Simulation summary

Ga4GeO4 [I-4, no. 82] by DFT-HSE06 -> theoretical minimum vertical band gap 2.112 eV
Y2Pt3RhAl2 [P3m1] by PET-OMat-S (machine-learned potential) -> stiffness matrix element C44 45.23 GPa, isotropic Poisson ratio (VRH) 0.331, isotropic aggregate VP 4.231 km/s, vt (polycrystal) 2.127 km/s, Debye temperature from elastic constants 267.2 K